Computed values

1. MgIn<sub>4</sub>P<sub>4</sub>Te (R3m), temperature: 300: Boltzmann equation in PET-MAD, on a structure that the potential relaxed and DFT didn't mean lattice thermal conductivity at 300 K by the Boltzmann equation in a learned potential 18.10 W/(m K), lattice thermal conductivity in its best direction at 300 K by the Boltzmann equation in a learned potential 20.73 W/(m K), lattice thermal conductivity in its worst direction at 300 K by the Boltzmann equation in a learned potential 12.84 W/(m K), ratio of the best direction's lattice thermal conductivity to the worst's at 300 K by the Boltzmann equation in a learned potential 1.62, mean lattice thermal conductivity with one isotope of each element at 300 K by the Boltzmann equation in a learned potential 18.48 W/(m K), mean width of the phonons, as a share of their frequency, at 300 K by the Boltzmann equation in a learned potential 0.58 %
2. KAuO<sub>2</sub> (potassium gold oxide) (Pmmm), temperature: 300: Boltzmann equation in PET-MAD, on a structure that the potential relaxed and DFT didn't mean lattice thermal conductivity at 300 K by the Boltzmann equation in a learned potential 10.52 W/(m K), lattice thermal conductivity in its best direction at 300 K by the Boltzmann equation in a learned potential 26.58 W/(m K), lattice thermal conductivity in its worst direction at 300 K by the Boltzmann equation in a learned potential 2.28 W/(m K), ratio of the best direction's lattice thermal conductivity to the worst's at 300 K by the Boltzmann equation in a learned potential 11.67, mean lattice thermal conductivity with one isotope of each element at 300 K by the Boltzmann equation in a learned potential 10.57 W/(m K), mean width of the phonons, as a share of their frequency, at 300 K by the Boltzmann equation in a learned potential 2.28 %